## Nb-V-Rh compound NbV<sub>4</sub>Rh (F-43m, No. 216), uniaxially strained by +3% along [001], zero transverse strain
PET-MAD-S 1.6 (machine-learned potential) results
E<sub>strain</sub>: 8.465 meV/atom
longitudinal stress in uniaxial tension (+) or compression (−): 6.371 GPa

## Nb<sub>2</sub>Mo<sub>2</sub>Cr<sub>6</sub>CoNi (P2/m, No. 10)
r²SCAN results
ΔH<sub>f</sub>: 0.16 eV per atom

## C7H11NO5 (P-1)
rVV10 results
remark: doubtful
directionally averaged hole effective mass (harmonic mean): 6.261 m0

## TaNb4Ru5 (P2/m), +0.8% uniaxial strain along [001]
PBEsol results
remark: doubtful
E<sub>strain</sub>: 0.625 meV/atom

## Cd<sub>7</sub>S<sub>5</sub>SeTe (R3m, No. 160)
r²SCAN results
remark: doubtful: the gap is so narrow that the bands may be inverted
directionally averaged hole effective mass (harmonic mean): 0.309 m0

## PbSnZn<sub>2</sub>Te<sub>4</sub> (lead tin zinc telluride) (R3m, No. 160)
PBEsol results
theoretical electronic band gap: 0.00 eV

## Y<sub>4</sub>IrO<sub>3</sub> (yttrium iridium oxide) (Cmmm, No. 65)
TM results
density of states within about 0.2 eV of the Fermi energy: 0.591 states/eV per atom

## TaNbO<sub>4</sub> (tantalum niobium oxide) (Pmn2<sub>1</sub>, No. 31)
r²SCAN results
V/N: 11.8 Å^3/atom

## W-Co-Ru-Pt compound W<sub>5</sub>CoRu<sub>5</sub>Pt (Imm2, No. 44)
OFR2 results
density of states within about 0.4 eV of the Fermi energy: 0.855 states/eV per atom

## NaCa<sub>4</sub>Ta<sub>3</sub>O<sub>12</sub> (sodium calcium tantalum oxide) (Im-3m, No. 229)
PBEsol results
remark: doubtful
directionally averaged hole effective mass (harmonic mean): 2.788 m0

## LiCN (lithium cyanide) (Pmmn, No. 59)
LDA results
ΔH<sub>f</sub>: -0.22 eV per atom
experiment: LiCN (Pnma): formation enthalpy -121 kJ/mol

## CsHgZn<sub>3</sub>As<sub>3</sub> (cesium mercury zinc arsenide) (Pmm2, No. 25)
r²SCAN results
589 nm reflectivity: 42.04 %
index of refraction at 589 nm: 4.257
extinction coefficient k at 589 nm: 1.320
index of refraction at 193 nm: 0.949
extinction coefficient k at 193 nm: 2.082

## C<sub>4</sub>H<sub>5</sub>N<sub>2</sub>O<sub>3</sub>P (P2<sub>1</sub>/c, No. 14), under 3 GPa pressure
r²SCAN+D3(BJ) results
theoretical electronic band gap: 2.66 eV

## Sc-Hf-Zr-Al compound Sc<sub>2</sub>HfZr<sub>3</sub>Al<sub>6</sub> (C2, No. 5), Imm2 ordering, 33% unlike pairs
PBEsol results
remark: doubtful: it relaxed to a cell whose proportions differ from the given one's by over 8%
density of states within about 0.4 eV of the Fermi energy: 0.768 states/eV per atom

## Tl<sub>3</sub>GaAlSb<sub>5</sub> (thallium gallium aluminum antimonide) (Imm2, No. 44), (010) plane strained biaxially by -1.6%
PET-OMat-S (machine-learned potential) results
E<sub>strain</sub>: 4.029 meV/atom
average of the two in-plane principal stresses (tension taken as positive): -1.144 GPa

## La-Pd compound La<sub>2</sub>Pd (R-3m, No. 166)
vdW-DF-C09 results
remark: doubtful: it includes the strain energy of another functional's geometry
ΔH<sub>f</sub>: -0.36 eV per atom

## CsTaBr<sub>6</sub> (cesium hexabromotantalate(V)) (R-3, No. 148)
optB88-vdW results
theoretical lowest direct bandgap: 1.978 eV

## Cr-Mn-Pt compound CrMn<sub>2</sub>Pt (Fm-3m, No. 225)
MS-PBEl results
remark: doubtful
ΔH<sub>f</sub>: -0.35 eV per atom

## In2SnC (P63/mmc)
HISS results
theoretical electronic band gap: 0.00 eV

## Cs<sub>4</sub>BiAsO<sub>5</sub> (Cm, No. 8)
r²SCAN results
conduction-band effective mass: 1.31 m0

## Pd-Cu-Sn compound Pd<sub>9</sub>CuSn<sub>2</sub> (P4/mmm, No. 123)
LDA results
density of states within about 0.4 eV of the Fermi energy: 0.822 states/eV per atom

## CuNCO (Cmcm, No. 63), under 8 GPa pressure
TASK results
conduction-band effective mass: 0.57 m0

## Mg2BO3F (R-3c)
B3LYP results
bulk modulus B<sub>0</sub>: 78 GPa

## Si<sub>2</sub>PN<sub>3</sub> (P2<sub>1</sub>, No. 4), using the Ge<sub>2</sub>PN<sub>3</sub> cell parameters
evGW0@r²SCAN results
theoretical lowest direct bandgap: 3.031 eV
median optical transition energy: 6.803 eV